{"compound": "ternary skutterudite Rh2Ge3Se3", "space_group": "#148", "system": "temperature: 600, carriers: holes, doping: 19", "method": "r2SCAN meta-GGA", "AMSET hole mobility along the second-best axis at 600 K [cm2/V·s]": 171, "ratio of POP to total scattering rate for holes in the pristine crystal at T = 600 K [%]": 98, "Fröhlich scattering rate for holes in the pristine material at 600 K [per ps]": 36.4, "hole mobility at p = 10¹⁹ cm⁻³ and 600 K (AMSET) [cm2/V·s]": 133, "AMSET electrical conductivity at 600 K for a hole concentration of 10¹⁹ cm⁻³ [S/cm]": 214, "(S²σ)_max for hole doping along the highest-PF axis (AMSET, T = 600 K) [μW/(cm K²)]": 10.7}
{"compound": "tetragonal Al2GeS", "space_group": "#122", "system": "temperature: 600, carriers: holes, doping: 19", "method": "r2SCAN meta-GGA", "AMSET hole mobility along the second-best axis at 600 K [cm2/V·s]": 15, "ratio of POP to total scattering rate for holes in the pristine crystal at T = 600 K [%]": 90, "Fröhlich scattering rate for holes in the pristine material at 600 K [per ps]": 81.4, "hole mobility at p = 10¹⁹ cm⁻³ and 600 K (AMSET) [cm2/V·s]": 12, "AMSET electrical conductivity at 600 K for a hole concentration of 10¹⁹ cm⁻³ [S/cm]": 19, "(S²σ)_max for hole doping along the highest-PF axis (AMSET, T = 600 K) [μW/(cm K²)]": 42.9}
{"compound": "tetragonal CuGa3P2Se2", "space_group": "#115", "system": "temperature: 600, carriers: holes, doping: 19", "method": "r2SCAN meta-GGA", "AMSET hole mobility along the second-best axis at 600 K [cm2/V·s]": 25, "Fröhlich scattering rate for holes in the pristine material at 600 K [per ps]": 84.6, "(S²σ)_max for hole doping along the highest-PF axis (AMSET, T = 600 K) [μW/(cm K²)]": 39.6, "thermoelectric power factor (PF) anisotropy ratio, best/worst axis, with hole doping optimized for the best axis (AMSET, T = 600 K)": 13.8, "maximum p-type thermoelectric figure of merit at 600 K (assumed κL)": 0.80}
{"compound": "orthorhombic CuAlSeS", "space_group": "#24", "system": "temperature: 600, carriers: holes, doping: 19", "method": "r2SCAN meta-GGA", "AMSET hole mobility along the second-best axis at 600 K [cm2/V·s]": 6, "ratio of POP to total scattering rate for holes in the pristine crystal at T = 600 K [%]": 98, "Fröhlich scattering rate for holes in the pristine material at 600 K [per ps]": 141.8, "hole mobility at p = 10¹⁹ cm⁻³ and 600 K (AMSET) [cm2/V·s]": 4, "AMSET electrical conductivity at 600 K for a hole concentration of 10¹⁹ cm⁻³ [S/cm]": 7, "(S²σ)_max for hole doping along the highest-PF axis (AMSET, T = 600 K) [μW/(cm K²)]": 16.6}